First-principles data

crystal; method; remark; standard reduction potential vs. SHE [V]
aqueous half-reaction [TeOF4(OH)]⁻ + 2 H⁺ + 2 e⁻ ⇌ [TeF4(OH)]⁻ + H2O; ωB97M-V/SMD//B3LYP-D4 with 12 explicit outer waters; the method's mean absolute error on like measurements is 0.19 V; 1.26